Computed values

With DFT-HSE06, we obtain for a (110)-oriented film of Pt4Co5 (approximately 11 Å thick, {100} in cubic notation, with copper replacing the outermost cobalt) a density of states within about 0.2 eV of the Fermi level of 0.291 states/eV per atom, a spin polarisation near the Fermi level of -19.96 % and a largest spin moment on one atom of 2.354 μB.

With DFT-r2SCAN, we obtain for the Co2CsS2(101) surface [I4/mmm] (thickness t = 3.6 Å) a density of states within about 0.2 eV of the Fermi level of 0.307 states/eV per atom, a spin polarisation near the Fermi level of -6.65 % and a largest spin moment on one atom of 1.446 μB.

With DFT-PBEsol, we obtain for the In5Y4Ba(110) surface [P4/mmm] (thickness t = 5.3 Å) (remark: doubtful) a density of states within about 0.2 eV of the Fermi level of 0.798 states/eV per atom.

Calculations on InAuPd4 [C2/m] with HISS yield a density of states within about 0.2 eV of the Fermi level of 0.264 states/eV per atom.